crystal  space group  system  theory  remark  result
Si  -  cobalt interstitial defect next to a substitutional zinc atom, charge -1, spin 1, about C3v symmetry, nucleus: Si with 4 Si at 2.35 to 2.36 Å, 4.53 Å from the atom with the most spin, mean of 3 alike  r²SCAN on HSE06 geometries  the isotropic part lacks core polarization  ²⁹Si Fermi contact term -4.51 MHz; anisotropic ²⁹Si hyperfine constant b (A∥ = a + 2b) -0.49 MHz
hydroxylated α-Al2O3(0001), with 15.3 bridging OH per nm²  -  surface O atom (bonded to 2 Al, and to Al of the adsorbate; level with the adsorbate-free surface's top heavy atom; one of 2 alike) beside the adsorbed product of the step (O)2AlCl* + H2O → (O)2Al(OH)* + HCl (earlier: AlCl3 monomer binds at O-H and loses Cl as HCl, then the grafted group loses Cl as HCl to another O-H), coverage 0.73 per nm²  PBEsol ΔSCF on r²SCAN+rVV10 geometries  its lab check passed, but had no case like this; the product may have lower forms  O 1s binding energy (referenced to the vacuum level of the adsorbate-free surface, calibrated to one measured line) 534.21 eV; ΔBE(O 1s) vs. the substrate peak -0.13 eV
GaF3(01-12) with a single extra GaF3 formula unit  -  reaction Ga* + F* + C2H6(g) → Ga(C2H5)* + HF(g) at the added Ga atom (originally bonded to 6 F), surface unit cell of 2.01 nm²  ωB97M-V//r²SCAN+rVV10  not checked against measurements  ΔE_rxn for the ligand-uptake step 0.46 eV
monoclinic ZrO2  P21/c  F on O's site next to interstitial F, charge +1, spin 1/2, on the O site with 3 Zr at a mean 2.09 Å, about C1 symmetry, nucleus: Zr with 7 O at 2.06 to 2.32 Å and 1 F at 2.18 Å, 2.24 Å from the atom with the most spin  PBEsol on HSE06 geometries  -  ⁹¹Zr quadrupole coupling constant C_Q -23.2 MHz; atomic spin population (Voronoi partitioning) -0.004 electrons
rutile TiO2  -  substitutional iron on the titanium site, net magnetization 3 μB (q = +1), 4 μB (q = 0)  HISS  one charge is never the lowest (negative U); the spin is unsure; depends on the cell's size; such values missed their lab check  vertical optical emission energy, conduction band to defect, charge +1 before capture 2.33 eV
Hf  P63/mmc  cleavage on the (10-10) plane, cut between atomic planes 1.84 Å apart  RPBE on rescaled r²SCAN geometries  not checked against measurements; may be of another magnetic state  relaxed cleavage energy (sum over both faces, 1×1 cell) 3.51 J/m²; ideal work of separation W_sep to create two unrelaxed surfaces 3.56 J/m²; rigid-block cohesive strength estimated at the separation of maximum traction in r2SCAN 18.1 GPa
amorphous Ga-Zn oxide (Ga:Zn = 1:5)  -  O atom (bonded to 4 Zn at 1.92 to 2.07 Å), defect-free, quenched sample 6  r²SCAN with semicore states  such values missed their lab check; a learned potential made the glass  C_Q (e²qQ/h) of ¹⁷O 2.79 MHz
GaN  -  substitutional lithium on the gallium site next to substitutional calcium on the gallium site, charge -2, spin 1/2, about Cs symmetry, nucleus: Ga with 4 N at 1.94 to 1.96 Å, 3.35 Å from the atom with the most spin  HSE06  the isotropic part lacks core polarization  ⁶⁹Ga principal hyperfine coupling constant (smallest in magnitude) -5.07 MHz; ⁶⁹Ga principal hyperfine coupling constant (second largest in magnitude) -6.33 MHz; ⁶⁹Ga A-tensor eigenvalue of largest magnitude -6.72 MHz
Si3N4(10-10) (β), bare then modified, 2 N ⟶ 3 O at 3.0 nm⁻²  -  recoil ejection of SiO from the surface, one trajectory at a recoil energy of 20.83 eV, collective outward-normal kick to SiO including bridging ligands, 1 Si-N, 2 Si-O and 1 O-Si surface bonds, Si 1.04 Å below the highest atom, 1.32 nm² cell, 0 K  r²SCAN molecular dynamics  -  net restoring force F acting on the recoiling SiO at 83.52 fs 1.13 eV/Å; net restoring force F acting on the recoiling SiO at 108.26 fs 0.37 eV/Å
Rh(acac)(CO)2/purge/O3/purge/H2/purge sequence for thermal ALD of Rh on Rh(100)  -  doses: 10 Pa for 2 s then 100 Pa for 10 s then 100 Pa for 10 s, with 5 s purges, acac: acetylacetonate  a mean-field microkinetic model on optB88-vdW//rev-vdW-DF2 (worse than guessing on published processes)  this model missed its lab check; the model has no sink for the precursor's carbon, so any that stays limits growth; no sign that the precursor is stable; saturation is unsure, as dense layers rebuild the surface  upper bound of the ALD temperature window, 50–400 °C scan 400 °C
aminated monoclinic HfO2(001), with 3.8 bridging NH2 and 3.8 bridging OH per nm², then modified (NH2 replaced by Cl: 3.8 per nm²)  -  recoil ejection of HfCl from the surface, 14.53 eV outward normal kick, whole HfCl moiety with shared ligands, anchored by 5 Hf-O and 1 Cl-Hf bonds, Hf 2.26 Å below the highest atom, 1.06 nm² cell, 0 K, 1 trajectory  r²SCAN molecular dynamics  may be off, as the trajectory didn't conserve energy well  ΔPE at 173.23 fs 9.74 eV; ΔPE at 228.42 fs 9.45 eV; ΔPE at 277.06 fs 9.77 eV; ΔPE at 323.53 fs 9.93 eV
single Ga interstitial in densified amorphous SiO2  -  defect charge 0, energetically preferred site of each cell, arithmetic mean over cells  HSE06 on r²SCAN geometries  not checked against measurements; the glass is a bond-switching model  formation energy with μ_Ga set to the energy of an isolated Ga atom 0.05 eV
amorphous SiOCN with 11% H (modelled as Si40O40N18C10H14)  -  reaction Si-O + H2S → Si-SH + H-O of one molecule with one Si-O bond, at one 1.68 Å bond picked for a low product, with the attacked Si bonded to 2 O, 1 N and 1 C, and the leaving O to 2 Si at an angle of 153° to the bond  r²SCAN+rVV10  barely checked against measurements; the glass is a bond-switching model; probably about 0.2 eV too low, to judge by coupled cluster on molecules  energy of the activated complex relative to the free gas and the bare glass 1.44 eV; barrier to reaction from the molecule's energetically most favourable state beside the bond 2.07 eV
(Ge, Ce)-codoped t-ZrO2 (P42/nmc) with dopants on 3.12% and 3.12% of cation sites, respectively  -  zero stress, one Zr30GeCeO64 special quasirandom structure (SQS)  r²SCAN+rVV10  this method missed its lab check  direction-averaged clamped-strain static permittivity 41.4; ε_min^S (static, smallest principal value) 19.9; intermediate principal static dielectric constant at constant strain 51.6; largest principal static dielectric constant at fixed strain 52.6
bixbyite In2O3  -  substitutional scandium on the indium site, 1 × 10²⁰ cm⁻³ defects in the +2 charge state on C2 indium sites, excluding phonon scattering by free carriers  HSE06 (partly with r²SCAN force constants) + T-matrix and Boltzmann transport  the same calculation in r2SCAN missed its lab check on dopants that give free carriers; the defect's scattering is probably a little low  mean phonon-defect scattering rate τ⁻¹ at 0.5 THz from the force-constant perturbation V_K alone 0.032 ns⁻¹; mean phonon-defect scattering rate τ⁻¹ at 1 THz from the force-constant perturbation V_K alone 0.49 ns⁻¹; mean phonon-defect scattering rate τ⁻¹ at 1.5 THz from the force-constant perturbation V_K alone 2.4 ns⁻¹; mean phonon-defect scattering rate τ⁻¹ at 2 THz from the force-constant perturbation V_K alone 8.4 ns⁻¹; mean phonon-defect scattering rate τ⁻¹ at 3 THz from the force-constant perturbation V_K alone 75 ns⁻¹; mean phonon-defect scattering rate τ⁻¹ at 4 THz from the force-constant perturbation V_K alone 77 ns⁻¹
V2N  P-31m, trigonal  substitutional molybdenum on the vanadium site  PBEsol on r²SCAN geometries  not checked against measurements  dissolution energy of Mo with elemental bulk Mo and V as reference states 1.10 eV
reaction AlH(acac)* → Al(acac)* + H* on Al-terminated Ni2Al3(10-11)  -  acac: acetylacetonate  optB88-vdW//rev-vdW-DF2  the same calculation in rev-vdW-DF2 missed its lab check; an earlier saddle may be higher  activation energy from the adsorbed reactant 0.60 eV
clean InAs(110) surface  -  reaction PH2C(CH3)3(g) → PHC(CH3)3* + H* (dissociative adsorption; PHC(CH3)3 goes to the In atom and H to the As atom) at two bonded surface atoms (bare In and bare As), surface cell area 1.57 nm²  rev-vdW-DF2//r²SCAN+rVV10  r2SCAN+rVV10 missed its lab check on barriers  barrier height referenced to the adsorbed state 1.43 eV; relative energy of the transition state (zero = separated reactants) 0.52 eV; reverse barrier 0.93 eV
clean m-WO3(001) surface with an adsorbed Rh_4 cluster  -  minimum-energy surface-parallel geometry  r²SCAN+rVV10  -  shortest Rh-Rh internuclear distance in the cluster 2.25 Å; distance to the nearest surface O atom 2.03 Å; Bader charge transfer from the cluster to the support (positive when the cluster loses electrons) 1.39 e; sum of the Hirshfeld spin moments of the cluster atoms 3.7 Bohr magnetons; adhesion energy of the cluster to the support, without cluster relaxation energy (positive = attractive) 5.74 eV
aqueous-phase scission of the zirconium–oxygen bond in Zr(OH)3-OZr(OH)3 (a molecular model for ZrO2) by H2O2 (whose oxygen–oxygen bond stays intact)  -  microsolvated by 3 additional H2O, etchant at 1 M, associative route (new group binds the metal first), not the lowest identified  PBE0-D3(BJ)/SMD//B3LYP-D4  this method missed its lab check; the metal has fewer neighbors than in many solids, so may react far more easily than its film; the metal may hold too few waters; ωB97M-V's barriers on metals are below measured ones; forms with a further bridge, which can be much lower, were left out  Gibbs free energy barrier at 25 °C (largest rise from the reactants or any preceding minimum) 49.2 kJ mol⁻¹
hydroxyl-covered β-Ga2O3(010) surface bearing 5.8 terminal and 5.8 bridging OH groups nm⁻²  -  reaction O-InMe(dmp)* + H2O → O-In(OH)(dmp)* + CH4 (co-reactant's ligand exchange; following O-H* + InMe2(dmp) → O-InMe(dmp)* + CH4; the grafted In is bonded to two OH of the surface; dmp = 3-dimethylaminopropyl), surface cell area 1.37 nm²  r²SCAN+rVV10  -  lower bound on the imaginary frequency of the transition state 1079 cm-1
gaseous Pt(HCOO)F5  -  -  PBE0-D3(BJ)//ωB97X-D3(BJ)  the singlet is spin-contaminated, so the true gap may be twice this; strong spin-orbit coupling is left out  singlet–triplet energy difference (singlet minus triplet) 7.2 kJ mol⁻¹
OH-terminated α-cristobalite SiO2(101) with 4.9 single Si-OH groups per nm²  -  band of the Si-O stretch of O bonded to Mg and Si (one mode per cell) at the reacting site after the step Mg-O-H* + Hf(NMe2)4 → Mg-O-Hf(NMe2)3* + HNMe2 (earlier: MgCp2 binds at O-H and loses Cp as CpH, then H2O replaces the grafted group's Cp with OH, releasing CpH), 1.6 nm² supercell  r²SCAN+rVV10  such values missed their lab check in r2SCAN+rVV10; the product may have lower forms  harmonic vibrational frequency 1112 cm-1; harmonic wavenumber ν̃ of the deuterated analogue (D instead of H) 1111 cm-1
gaseous SnCl3(NiPr2)  -  name: trichloro(diisopropylamido)tin  binary-encounter-Bethe (BEB) theory on G0W0 levels//ωB97X-D3(BJ)  not checked against measurements  electron energy at the peak of the ionisation cross section 71 eV